Computed values

With r2SCAN+U, we obtain for TiV₂O₇ [#205] a volume of 15.8 Å³/atom.

Calculations on La₃GaO₆ [#36] with r²SCAN yield a density of 6.12 g/cm³, an energy above competing phases of -6 meV/atom and a cohesive energy of 6.51 eV/atom.

With r²SCAN, we obtain for Sc₄ZnIn₃ [#229] a shear modulus of 33 GPa and a Young's modulus of 87 GPa.

Calculations on a (101)-oriented Sc₃CuSi₂ surface [#62] with r2SCAN+rVV10 yield a surface energy of 1.60 J/m2.

Calculations on NaRh₆Sb₄ [#187] with r2SCAN+rVV10, with independent particles yield a film's extinction coefficient k at 193 nm of 1.56 and a film's refractive index n at 193 nm of 1.64.

With r²SCAN, we obtain for a (112)-oriented stannite Cu₂ZnGeS₄ surface [#121] (remark: may be polar) a surface energy of 0.59 J/m2.

Calculations on ZnInAsSe [#160] with HSE yield a theoretical least direct gap of 0.95 eV, a density of 5.32 g/cm³ and an energy above competing phases of 46 meV/atom.

Calculations on Sc₂Mo [#129] with r2SCAN+rVV10 yield a formation energy of 0.05 eV/atom.

With r2SCAN+rVV10, we obtain for Lu₂NiSn₂ [#12] a theoretical band gap of 0.00 eV.

With r2SCAN+rVV10, we obtain for a (001)-oriented Nb₂AuAl₃ surface [#123] a surface energy of 1.39 J/m2.

Calculations on olivine-type Mg₂SiS₄ with r2SCAN+rVV10 yield a density of 2.46 g/cm³, an energy above competing phases of -46 meV/atom and a cohesive energy of 4.30 eV/atom.

With r²SCAN, we obtain for the (103) surface of MgHgZn2Se4 [I-4] a surface energy of 0.51 J/m2.